Cs1 Cu3 Se4 Ti1 in P2 was studied in HSE06, where its computed minimum direct energy gap equals 2.33 eV.
Within HSE06, B1 Cl4 Cu1 in P-42c is found to have a computed minimum direct energy gap of 5.49 eV.
Within HSE06, Bi2 Fe1 O6 in P21/m is found to have a computed minimum direct energy gap of 2.30 eV.
Within r²SCAN+U, Sr2CuWO6 in I4/m is found to have a computed minimum direct energy gap of 2.18 eV.
Within HSE06, Ba3 Ca3 N2 Sb2 in P63/mmc is found to have a computed minimum direct energy gap of 1.40 eV.
Within HSE06, PtVO4 in I41md is found to have a computed minimum direct energy gap of 2.37 eV.
Ag2 Cd1 S3 Si1 Te1 in Cm was studied in B3LYP, where its computed minimum direct energy gap equals 1.90 eV, its computed Eg (with SOC) equals 1.70 eV, its crystal density equals 4.64 g/cm³ and its energy relative to competing phases equals 85 meV per atom.
Within HSE06, Rb2Ce2S5 in Cmce is found to have a computed minimum direct energy gap of 1.46 eV.
Within HSE06, La2 O7 Sr1 W1 in P21/c is found to have a computed minimum direct energy gap of 4.58 eV.
O13 Ti8 in R-3 was studied in HSE06, where its computed minimum direct energy gap equals 1.68 eV, its crystal density equals 3.93 g/cm³ and its energy relative to competing phases equals 38 meV per atom.
Within HSEsol, Cd3 Mg1 S4 in P-43m is found to have a computed minimum direct energy gap of 2.59 eV, a computed Eg (with SOC) of 2.56 eV, a crystal density of 4.23 g/cm³ and an energy relative to competing phases of 18 meV per atom.
Within HSE06, Ce1 O4 Sr2 in Pbam is found to have a computed minimum direct energy gap of 4.28 eV.
Within HSE06, InSbTe3 in R3m is found to have a computed minimum direct energy gap of 1.26 eV and a computed Eg (with SOC) of 0.58 eV.
B2 O9 S2 in C2 was studied in HSE06, where its computed minimum direct energy gap equals 9.37 eV.
Ag2 Li1 P2 Pr1 in P-3m1 was studied in HSE06 (remark: 4f levels left out), where its computed minimum direct energy gap equals 1.07 eV.
Within HSE06, La1 O12 Sr3 Ta3 in R3m is found to have a computed minimum direct energy gap of 4.82 eV, a crystal density of 7.58 g/cm³ and an energy relative to competing phases of 46 meV per atom.